the gas-phase EI fragmentation TeO2(OH)2 + e⁻ → [TeO(OH)2]⁺ + O + 2e⁻ was studied in ωB97M-V//ωB97X-D3(BJ) (remark: not checked against measurements; unsure, as CCSD(T) disagrees), where its reaction threshold energy from thermochemistry at 0 K equals 11.99 eV.
The reaction [C4H7O]* + Hf(NEtMe)4 → NEtMe* + [C4H7O]Hf(NEtMe)3* (Hf(NEtMe)4 = tetrakis(ethylmethylamido)hafnium) at a full inhibitor layer of butanal (bound by butanal → C4H7O* + ½ H2; 3.8 per nm²), less one molecule per cell, on bare Ru(0001) (1.57 nm² cell, gas at 10 Pa) was studied in transition-state theory on r2SCAN+rVV10 (remark: not checked against measurements; the product can fall back, so it assumes a further step that takes 1 s; with estimated vibrations), where its log10 of net reaction events per site per second at 150 °C, disregarding competing reactions equals -4.2, its log10 of net reaction events per site per second at 250 °C, disregarding competing reactions equals -4.9 and its log10 of net reaction events per site per second at 350 °C, disregarding competing reactions equals -7.0.
Within harmonic transition-state theory on RPBE//rev-vdW-DF2, the reaction Rh(MeCp)(chd)* → Rh(MeCp)* + chd* on Rh(211) (chd: 1,3-cyclohexadiene) (remark: DFT didn't follow the whole path) is found to have a log10 kf(200 °C) in s⁻¹ of 12.7, a log10 kf(300 °C) in s⁻¹ of 12.7, a log10 kf(400 °C) in s⁻¹ of 12.8, a log₁₀(k_−1/s⁻¹), reverse step, per site with θ = 1 for each reacting adsorbate, T = 300 °C of -10.0 and a log10 of the reaction probability per gas-surface collision at 300 °C of -5.2.
a dangling orbital on nitrogen bridging two Si atoms close to where nitrided SiO2 meets the (001) face of silicon (1.9 Å into the amorphous SiO2 from interface 2, total charge 0, reaction: N-H + H′2 → N-H′ + HH′) was studied in r2SCAN+rVV10 (remark: one path at one site in one model; the same calculation in HSE06 missed its lab check), where its energy barrier from the initial state to the transition state equals 3.53 eV, its reverse activation energy equals 3.53 eV and its energy of reaction (final minus initial state) equals 0.00 eV.
The reaction Zr(hfac)2* + 2 F* → Zr vacancy + ZrF2(hfac)2(g) at a top Zr atom (originally bonded to already come out onto the surface, 6.4 Å from its site, and has 6 F) on fluorinated monoclinic ZrO2(-111), with 18.0 F per nm² (in a rebuilt form of the surface, 1.33 nm² cell) was studied in ωB97M-V//r2SCAN+rVV10 (remark: not checked against measurements; crowded by its periodic images; the surface has many rebuilt forms, and lower ones may exist; the surface is metastable, as it has a lower form), where its E_des of the etch product equals 3.33 eV.
Within HSE06 on r2SCAN geometries, an O atom (bonded to 3 In; 2.70 Å from the defect) at interstitial H (charge -1; as a hydroxyl; nearest metals Ga at 2.4 Å, Ga at 2.7 Å, In at 2.7 Å, Ga at 2.8 Å and Ga at 3.1 Å) in amorphous In-Ga-Zn oxide (In:Ga:Zn = 2:1:1) (remark: such values missed their lab check; a learned potential made the glass; the structure isn't a minimum in HSE06; it may ionize in a larger cell; metals trap two of the electrons, and in HSE06 such forms are almost never as stable as charge +1) is found to have a ¹⁷O C_Q of 3.90 MHz.
Within transition-state theory on rev-vdW-DF2//r2SCAN+rVV10, the reaction O-H* + RuO4 → O-RuO3(OH)* at a full inhibitor layer of pivalic acid (bound by tBuCOOH + OH* → C5H9O2* + H2O; 2.8 per nm²), less one molecule per cell, on non-crystalline SiO2 with 4.1 surface OH groups per square nanometer (1.45 nm² supercell, gas pressure 10 Pa) (remark: not checked against measurements; one patch of a glass that a learned potential made; the product can fall back, so it assumes a further step that takes 1 s; the slab has a lower form; with estimated vibrations) is found to have a log10 of net reaction events per site per second at 150 °C, disregarding competing reactions of -21.6, a log10 of net reaction events per site per second at 250 °C, disregarding competing reactions of -19.8 and a log10 of net reaction events per site per second at 350 °C, disregarding competing reactions of -18.5.
the Rb + Cd system (two neutral atoms in free space) (different orbitals for different spins, lowest state found) was studied in scalar-relativistic r2SCAN, where its expectation value of the S² operator with the atoms 0.3 Å apart equals 3.75, its expectation value of the S² operator with the atoms 0.35 Å apart equals 0.77, its expectation value of the S² operator with the atoms 0.4 Å apart equals 3.76, its expectation value of the S² operator with the atoms 0.45 Å apart equals 8.75, its expectation value of the S² operator with the atoms 0.5 Å apart equals 3.76 and its expectation value of the S² operator with the atoms 0.6 Å apart equals 3.76.
Within r2SCAN-D4//ωB97X-D3(BJ), the reactant complex of the gas-phase ligand exchange Ir(C2H4)2Cp + AlH3 → IrH(C2H4)2 + AlH2Cp (singlet spin state) (remark: not checked against measurements) is found to have a H(298 K) − ΣH(free reactants, 298 K) of -78.1 kJ mol⁻¹.
The reaction Hf* + pyridine(g) → Hf(py)* (py = pyridine) at a top Hf atom (originally bonded to 6 F) on amorphous HfF4 model (1.39 nm² supercell) was studied in HSE06-D3(BJ)//r2SCAN+rVV10 (remark: not checked against measurements; one site of one small amorphous model), where its reaction energy of the ligand uptake step equals -1.77 eV.
Within r2SCAN+rVV10, vacancy-compensated Y-doped Pca2₁ HfO2, Y on 6.25% of cation sites and vacancies on 1.56% of O sites (fully relaxed (zero stress), one Hf30Y2O63 SQS realization, single ferroelectric domain, Voigt axes 1 ∥ long lattice vector and 3 ∥ P counted from fluorite) (remark: not checked against measurements) is found to have an e33 of -1.34 C/m2, an e31 of -1.35 C/m2, an e32 of -1.39 C/m2, an e15 of -0.19 C/m2 and an e24 of 0.60 C/m2.
Within B2GP-PLYP-D3(BJ)//ωB97X-D3(BJ), the gas-phase DEA reaction ZnCl2(C2H4) + e⁻ → ZnCl(C2H4) + Cl⁻ (remark: not checked against measurements) is found to have a reaction threshold energy from thermochemistry at 0 K of 0.68 eV.